First-principles data

Q: What does HSE03 give for Mn6NiBi2 [P-62m] (-3% biaxial strain in the (10-10) plane, other dimensions held)?
A: The average DOS within approximately ±0.2 eV of the Fermi level is 0.205 states/eV per atom, the highest spin moment of any atom is 4.426 μB, the strain-induced change in total energy is 14.42 meV per atom and the avg. in-plane stress (+ = tension) is -4.099 GPa.

Task: estimate the hybrid DFT (HSE06) result for LaEuAg$_2$Cu$_2$Ge$_4$ [C222] (on the lattice of SrEuAg2Cu2Ge4).
Answer: average DOS within approximately ±0.2 eV of the Fermi level 0.236 states/eV per atom, spin polarization near the Fermi level 5.07 % and highest spin moment of any atom 6.941 μB

Q: What does hybrid DFT (HSE06) give for La$_4$InSnGe$_4$ [P4/m] (remark: doubtful)?
A: The average DOS within approximately ±0.2 eV of the Fermi level is 0.306 states/eV per atom.

Task: estimate the DFT (r2SCAN) result for Hf$_2$W$_7$ [P$\bar{3}$m1].
Answer: average DOS within approximately ±0.2 eV of the Fermi level 0.697 states/eV per atom